Computed values

Q: What does HSE06 on r²SCAN+rVV10 geometries give for brookite TiO2 with 2 Mg for Ti and 2 O vacancies in 8 formula units (lowest-energy configuration in the search, zero-stress geometry, symmetry P-1) (remark: not checked against measurements; the brookite cell is partly reconstructed; the brookite cell's phonons weren't tested)?
A: The theoretical band gap is 4.55 eV.

Q: What does r²SCAN+rVV10//rev-vdW-DF2 give for the reaction Al(CH3CH(CH2)CH3)3Cl* + ZrCl3* → Al(CH3CH(CH2)CH3)2Cl* + Zr(CH3CH(CH2)CH3)Cl3* on Al-terminated D023-ZrAl3(110) (remark: the same calculation in rev-vdW-DF2 missed its lab check)?
A: The activation barrier with respect to the separately adsorbed reactants is 0.57 eV.

Task: estimate the rev-vdW-DF2//r²SCAN+rVV10 result for CO adsorbed on bare tetragonal SrTiO3(001), SrO-ended (coverage 0.83 per nm², intact) (remark: the real surface's reconstruction is left out; a bond of the surface opens).
Answer: adsorbate binding energy Eb (more negative = stronger binding) -1.07 eV

Task: estimate the binary-encounter-Bethe (BEB) theory on G0W0 levels//ωB97X-D3(BJ) result for gaseous Nb(NtBu)F (name: (tert-butylimido)fluoroniobium) (remark: not checked against measurements).
Answer: 50 eV total electron ionisation (EI) cross-section 19.8 Å², 70 eV total electron ionisation (EI) cross-section 20.9 Å², 100 eV total electron ionisation (EI) cross-section 20.4 Å², 200 eV total electron ionisation (EI) cross-section 16.3 Å², 500 eV total electron ionisation (EI) cross-section 9.66 Å² and 1000 eV total electron ionisation (EI) cross-section 5.88 Å²